Calculations on RbAuS [Cmcm] with r2SCAN, of the electrons alone yield a refractive index of 2.039.